Calculated properties

PBEsol ΔSCF on r2SCAN geometries predicts that Rh in an interstitial position (Rh$_{i}$) in monoclinic HfO$_2$ (P2$_1$/c, No. 14) (charge +3, atom: Hf with 7 O at 2.03 to 2.29 Å and 1 Rh at 2.59 Å, 2.6 Å from the defect) (remark: such values missed their lab check, which had only other elements; the frozen core may make Hf's shifts 10 to 20% too large) has a core-level Hf 4f binding-energy shift (relative to the perfect crystal) of 0.45 eV.